At the r²SCAN level, a (100) slab of O4TiV [Pma2, orthorhombic] shows an E_surf of 0.61 J/m^2.
At the r²SCAN+U level, Cu4Nb5Pb5 [Cmmm, orthorhombic] shows a shear modulus G of 15 GPa and an E of 40 GPa.
According to r²SCAN, Cu3K6MnS8Se4Ta2 [Fddd, orthorhombic] has a formation energy per atom of -1.12 eV per atom.
According to r²SCAN+D4, Hf2Se6Zr [P-3m1, trigonal] has a shear modulus G of 16 GPa and an E of 42 GPa.
According to r²SCAN, N5Nb4 [P-4m2, tetragonal] has a formation energy per atom of -1.17 eV per atom.
At the r²SCAN level, a (001) slab of GeSiW6 [P4mm, tetragonal] shows a r2SCAN molecular adsorption energy of H2O of -0.24 eV.
At the r²SCAN level, the (010) surface of Hf4TlGaPbN2 [Pmn21] shows a r2SCAN molecular adsorption energy of H2O of -0.24 eV.
At the r²SCAN+rVV10 level, alpha-Bi2O3 [P21/c] shows a mass per unit volume of 8.86 g/cc and a crystal binding energy relative to isolated atoms of 3.95 eV per atom. Measurements on Bi2O3 (P21/c) find a density of 9.371 g/cm³ (α (bismite), 298 K, X-ray density) and a cohesive energy of 1735.6 kJ/mol, or 3.5977 eV per atom (298 K, standard enthalpy of atomisation).
According to r²SCAN+rVV10, BCNb2 [Cmcm, orthorhombic] has a volume per atom of 11.5 Å3/atom.
At the r²SCAN level, a (031) slab of RuTm3 [Pnma, orthorhombic] shows an E_surf of 1.18 J/m^2.
At the r²SCAN level, MgTi6C3O6 [P-31m] shows a mass per unit volume of 4.27 g/cc, an energy above the lowest-energy combination of other phases of 75 meV/atom, a crystal binding energy relative to isolated atoms of 6.68 eV per atom and a Fermi-level density of states of 0.22 per eV per atom.
At the r²SCAN+rVV10 level, Br4Te2V3 [P-3m1, trigonal] shows a maximum magnetic moment on an individual atom of 2.52 μB, a net magnetization of 0.00 T, a spin polarization ratio at the Fermi energy (absolute value) of 0.00 % and an energy gain of the FM state over the most stable alternative spin configuration of -27 meV per magnetic atom.
At the r²SCAN level, a (11-1) slab of Ga4Hf12N9Y6 [C2/m, monoclinic] shows a workfunction of 3.10 eV.
According to r²SCAN, CdO4Zn3 [P3m1, trigonal] has a magnetization M of 0.00 Bohr magnetons per atom.
At the r²SCAN level, Al16CuPd6Sc6 [Fm-3m, cubic] shows a volume per atom of 16.6 Å3/atom.
According to r²SCAN, Os2Si3Sn [C2221, orthorhombic] has a theoretical smallest direct gap of 0.70 eV.
At the r²SCAN level, AcAs2Pd2 [I4/mmm, tetragonal] shows a magnetization M of 0.00 Bohr magnetons per atom.
At the r²SCAN level, a neutral O monovacancy in Ba3MgO9TiW [P63mc, hexagonal] shows a net magnetic moment of the vacancy supercell relative to the pristine supercell of 0.00 μB.
At the r²SCAN level, BaTiN2 [P4/nmm] shows a theoretical smallest direct gap of 1.20 eV.
According to r²SCAN, a (100) slab of Co2Cr3O12 [Pbcn, orthorhombic] (on: cation) has a cation-site CO adsorption energy of -1.39 eV, a cation-site H2O adsorption energy of -1.68 eV and a relative energy of adsorption ΔE_ad(CO) − ΔE_ad(H2O) at a surface metal or metalloid ion of 0.30 eV.
According to r²SCAN, Ag7CmTiV7O8F32 [P1, triclinic] has a mass per unit volume of 4.89 g/cc, an energy above the lowest-energy combination of other phases of 24 meV/atom and a crystal binding energy relative to isolated atoms of 4.65 eV per atom.
According to r²SCAN, a (111) slab of CoScTe [F-43m, cubic] (non-spin-polarized) (remark: may be polar) has an E_surf of 1.41 J/m^2.
According to r²SCAN+rVV10, InMoNbO7 [P-3, trigonal] has a shear modulus G of 25 GPa and an E of 66 GPa.
At the r²SCAN+rVV10 level, AsIn4P3 [Pmn21, orthorhombic] shows a theoretical band gap of 0.88 eV.